compound; symmetry; theory; result
Sr4AlGe3; Pmm2, #25; DFT-r2SCAN; absorptive part ε2 of the interband dielectric function averaged from 800 to 2500 nm 8.2
SrMoON2; Pmc21, #26; r²SCAN shifted to the HSE06 gap; "theoretical absorption edge offset above Eg 0.37 eV; optical absorption edge at 10 μm⁻¹ (direct transitions only) 2.23 eV; direct contribution to the absorption coefficient at 589 nm 4.2 per μm; maximum theoretical PV efficiency for a 0.5-micrometer-thick absorber (direct absorption only) 20.2 %"
MgAuZn; Cmcm, #63; DFT-r2SCAN; "elastic tensor component C11 155 GPa; elastic tensor component C12 74.1 GPa; elastic tensor component C13 86.5 GPa; elastic tensor component C22 84.6 GPa; elastic tensor component C23 59.0 GPa; elastic tensor component C33 146 GPa"
Li3La2PuSe6; C2/m, #12; r²SCAN+rVV10; "energy above the convex hull 33 meV per atom; cohesive energy 4.65 eV per atom; density 5.61 g/cm³; energy of formation including the spin-orbit interaction -1.877 eV per atom"
Rb4OsO4; I4/m, #87; DFT-HSE06; theoretical band gap Eg 2.3 eV
Pd2PtGa2; Cmc21, #36; DFT-r2SCAN; formation enthalpy -0.6 eV per atom
TaPt6Cu; P4/mmm, #123; DFT-r2SCAN; "reflectance dip wavelength 720 nm; reflectance at the local minimum of the reflection spectrum 58 %"
BiCoSbO6; P42nm, #102; r²SCAN+U; N(EF) 0.025 per eV per atom